{"compound": "ordered In0.2Sc0.2Ga0.2Al0.4N", "space_group": "Cm, #8", "method": "HSE", "theoretical band gap [eV]": 3.21}
{"compound": "LiTiZnGa", "space_group": "Pmmm, #47", "method": "HSE", "theoretical band gap [eV]": 0.00}
{"compound": "NiAs-type niobium(II) sulfide", "method": "vdW-DF-cx", "theoretical band gap [eV]": 0.00}
{"compound": "NbSn2PtS8", "space_group": "P2/m", "method": "PBEsol+DMFT", "theoretical band gap [eV]": 0.00}
{"compound": "MgAgZn", "space_group": "I4mm", "method": "HISS", "theoretical band gap [eV]": 0.00}
{"compound": "LaCoPoO6", "space_group": "P312", "system": "+4.5% biaxial strain in the (0001) plane, other dimensions held", "method": "HSE", "theoretical band gap [eV]": 2.38}
{"compound": "Li2Bi2O2SSe", "space_group": "P4mm", "method": "LDA", "theoretical band gap [eV]": 1.20}
{"compound": "PbSnSSe", "space_group": "R-3m", "system": "-1% biaxial strain in the (0001) plane", "method": "OFR2", "theoretical band gap [eV]": 0.00}
{"compound": "RbBrF2", "space_group": "P63/mmc, #194", "system": "sheared by +2.25% between the [0001] and [1-100] axes", "method": "DD-RSH-CAM", "theoretical band gap [eV]": 8.04}
{"compound": "ordered BaS0.75Se0.25", "space_group": "Pm-3m, #221", "method": "HISS+SOC", "theoretical band gap [eV]": 3.23}
{"compound": "InGaB3N5", "space_group": "Cm, #8", "method": "r2SCAN+SOC", "theoretical band gap [eV]": 2.63}
{"compound": "10H-ZnS", "space_group": "P63mc", "system": "-1.5% biaxial strain in the (11-20) plane", "method": "HSE", "theoretical band gap [eV]": 3.43, "experiment": "unstrained ZnS (zincblende, F-43m): band gap 3.66 eV (300 K, direct)"}